{"formula": "AgBi2O2Br3", "sg": "Imm2", "xc": "r2SCANh", "calculated VBM–CBM gap [eV]": 1.02}
{"formula": "antifluorite potassium oxide", "sg": "Fm-3m", "xc": "r²SCAN", "enthalpy of formation [eV per atom]": -1.17, "measured": "formation enthalpy -363 kJ/mol (cubic)"}